We ran PBEsol on the V-Sn compound V₂Sn (I4/mmm, #139) (+3% biaxial strain in the (001) plane) and found that its mean density of states in a window of roughly ±0.2 eV centred on EF is 0.666 states/eV per atom, its mean Fermi speed is 3.113 10⁵ m/s, its elastic strain energy is 21.81 meV atom⁻¹ and its mean biaxial stress (tension positive) is 7.109 GPa.
When RhNi3Al4 (P4/mmm) is calculated with r2SCAN+SOC, the mean density of states in a window of roughly ±0.2 eV centred on EF is 0.493 states/eV per atom.